Calculations on FeSi2Ti6 in P-62m with r2SCAN yield a logarithmic volume derivative of the magnetic moment of 7.62 and a bulk modulus B of 145 GPa.
Calculations on CoNb2Pd in P4/mmm with r2SCAN yield a logarithmic volume derivative of the magnetic moment of 1.46 and a bulk modulus B of 191 GPa.
Calculations on CrMn2NSb in P4/mmm with r2SCAN yield a logarithmic volume derivative of the magnetic moment of 0.65 and a bulk modulus B of 91.3 GPa.
With r2SCAN, we obtain for Co7Ir in Fm-3m a logarithmic volume derivative of the magnetic moment of 0.57 and a bulk modulus B of 209 GPa.
Calculations on CeGePd2 in Pnma with r2SCAN yield a logarithmic volume derivative of the magnetic moment of 0.88 and a bulk modulus B of 105 GPa.
With r2SCAN, we obtain for Y2Fe17C3 in R-3m a logarithmic volume derivative of the magnetic moment of 0.70 and a bulk modulus B of 152 GPa.
Calculations on Al9Fe3La in C2/m with r2SCAN yield a logarithmic volume derivative of the magnetic moment of 1.48 and a bulk modulus B of 105 GPa.
Calculations on Co4Sc5Zr in P4/mmm with r2SCAN yield a logarithmic volume derivative of the magnetic moment of 1.57 and a bulk modulus B of 90.1 GPa.
With r2SCAN, we obtain for CoLa2Si3 in P6/mmm a logarithmic volume derivative of the magnetic moment of 6.29 and a bulk modulus B of 84.7 GPa.
Calculations on CaNi6Y12 in Im-3 with r2SCAN yield a logarithmic volume derivative of the magnetic moment of -1.40 and a bulk modulus B of 48.3 GPa.
Calculations on CoSc8Sn2 in Immm with r2SCAN yield a logarithmic volume derivative of the magnetic moment of 1.34 and a bulk modulus B of 67.4 GPa.
With r2SCAN, we obtain for Sc3CuS in Cmcm a logarithmic volume derivative of the magnetic moment of 1.35 and a bulk modulus B of 86.1 GPa.
With r2SCAN, we obtain for CoGaNiTi in F-43m a logarithmic volume derivative of the magnetic moment of 0.43 and a bulk modulus B of 179 GPa.
With r2SCAN, we obtain for AgCa2CoN in P4/mmm a logarithmic volume derivative of the magnetic moment of 1.17 and a bulk modulus B of 71.4 GPa.
Calculations on Fe2O9ScSr3 in P-3m1 with r2SCAN+U yield a logarithmic volume derivative of the magnetic moment of 0.60 and a bulk modulus B of 151 GPa.
With r2SCAN, we obtain for Al4Ba3Ga2 in P-6m2 a logarithmic volume derivative of the magnetic moment of -1.89 and a bulk modulus B of 37.9 GPa.
Calculations on κ-Co3AlC in Pm-3m with r2SCAN yield a logarithmic volume derivative of the magnetic moment of 1.57 and a bulk modulus B of 222 GPa.
Calculations on Y4CoSe2S in P2/m with r2SCAN yield a logarithmic volume derivative of the magnetic moment of 1.05 and a bulk modulus B of 73.5 GPa.
Calculations on Sc2Ni3IrSn4 in P-4m2 with r2SCAN yield a logarithmic volume derivative of the magnetic moment of 8.69 and a bulk modulus B of 98.2 GPa.
Calculations on WFeRu2 in P4/mmm with r2SCAN yield a logarithmic volume derivative of the magnetic moment of 2.08 and a bulk modulus B of 260 GPa.
Calculations on TiYZn2 in P4/mmm with r2SCAN yield a logarithmic volume derivative of the magnetic moment of 1.85 and a bulk modulus B of 82.4 GPa.
Calculations on NiPt in R-3m with r2SCAN yield a logarithmic volume derivative of the magnetic moment of 0.85 and a bulk modulus B of 220 GPa.
With r2SCAN+rVV10, we obtain for Ba2Pd2Al in R-3m a logarithmic volume derivative of the magnetic moment of -1.74 and a bulk modulus B of 21.4 GPa.
With r2SCAN, we obtain for MgZrCu in I4mm a logarithmic volume derivative of the magnetic moment of 0.58 and a bulk modulus B of 75.8 GPa.